{"formula": "sulvanite Cu3VS4", "sg": "P-43m", "case": "element: Cu", "xc": "harmonic phonons in HSE06 (as a correction to r2SCAN's)", "HSE06-calculated single-axis √⟨u²⟩ of Cu at T = 0 K [Å]": 0.0506, "HSE06-calculated single-axis √⟨u²⟩ of Cu at T = 298 K [Å]": 0.118}